Computed values

crystal & space group & functional & shear modulus μ [GPa] & Young modulus [GPa] \\
\hline
Ti7V(CO3)16 & P-1 & r2SCAN meta-GGA & 27 & 66 \\
Nd$_{3}$CuGe$_{2}$ & Pnma, no. 62 & r2SCAN meta-GGA & 42 & 105 \\
Zn$_{2}$CoTeO$_{6}$ & R3, no. 146 & r2SCAN+U & 46 & 127 \\
Sc$_{5}$Ni$_{4}$Ge$_{6}$ & Immm, no. 71 & r2SCAN meta-GGA & 69 & 175 \\